formula & system & method & remark & substitution energy E$_{sub}$ [eV] \\
\hline
pseudobrookite MgTi$_{2}$O$_{5}$ & Ir substitutional on Ti (Ir$_{\mathrm{Ti}}$), 1 in 12 & vdW-DF-C09 & doubtful: it includes the strain energy of another functional's geometry & 8.84 \\